First-principles data

- silver tin diselenide in P4/mmm: r²SCAN DOS(E_F) (with SOC) 0.50 per eV per atom
- Ni₄MgCa₂Sb₃ in P-4m2: r²SCAN DOS(E_F) (with SOC) 0.51 per eV per atom
- Nb₂TaC₂ in R-3m: r²SCAN DOS(E_F) (with SOC) 0.31 per eV per atom, E_coh (SOC) 7.74 eV/atom
- FrCuNiF6 in Imma: r2SCAN+U DOS(E_F) (with SOC) 0.08 per eV per atom
- Pd5Pt6Zn in Immm: r²SCAN DOS(E_F) (with SOC) 1.41 per eV per atom
- In₂Au₂Ac in I4/mmm: r²SCAN DOS(E_F) (with SOC) 0.46 per eV per atom
- FeBiOTe₂ in P1: r²SCAN DOS(E_F) (with SOC) 0.29 per eV per atom
- Sn₈Au₆Ba in R-3: r²SCAN DOS(E_F) (with SOC) 0.47 per eV per atom
- ZnCuSb₂ in Amm2: r²SCAN DOS(E_F) (with SOC) 0.30 per eV per atom
- Sn₂Ni₂La in P4/nmm: r²SCAN DOS(E_F) (with SOC) 0.63 per eV per atom
- BiAg₅Ba₆ in Immm: r²SCAN DOS(E_F) (with SOC) 0.80 per eV per atom
- Sr2NiCuSb2 in P-6m2: r2SCAN+rVV10 DOS(E_F) (with SOC) 0.49 per eV per atom
- SnPd₁₄Mg in P4/mmm: r²SCAN DOS(E_F) (with SOC) 1.03 per eV per atom
- Sn₂PtSc₈ in C2/m: r²SCAN DOS(E_F) (with SOC) 0.67 per eV per atom
- Re₃Nd₂B₆ in C2/c: r²SCAN DOS(E_F) (with SOC) 0.38 per eV per atom
- Sn₂AuS in R-3m: r²SCAN DOS(E_F) (with SOC) 0.38 per eV per atom
- NaTl2 in I4/mmm: r²SCAN DOS(E_F) (with SOC) 0.35 per eV per atom
- NiRhTe6 in R-3: r²SCAN DOS(E_F) (with SOC) 0.59 per eV per atom
- Sn₂IrSc₈ in C2/m: r²SCAN DOS(E_F) (with SOC) 0.71 per eV per atom
- Au₃AgSc₄ in R-3m: r²SCAN DOS(E_F) (with SOC) 0.61 per eV per atom
- La6IrSn2 in P-62m: r²SCAN DOS(E_F) (with SOC) 1.03 per eV per atom
- Pt₂ZrMgSr in I-4m2: r²SCAN DOS(E_F) (with SOC) 0.67 per eV per atom
- Hf₂ScCaN₄ in Imma: r²SCAN DOS(E_F) (with SOC) 0.15 per eV per atom, E_coh (SOC) 6.60 eV/atom
- TaNbVMo in Imm2: r²SCAN DOS(E_F) (with SOC) 0.96 per eV per atom